Computed values

The etch step (*O)3Si(OH) + H2O(g) → (*O)2Si(OH)2 + *OH (H2O breaking the Si-O back bond, with a neighbouring group of the surface as the proton's relay) on α-cristobalite SiO₂(101) at a single-silanol coverage of 4.9 groups/nm² (in-plane cell area of 1.63 nm²) was studied in r²SCAN+rVV10 (remark: charges from the smooth valence density), where its QTAIM charge of the reacting Si atom in the transition state equals 3.25 e.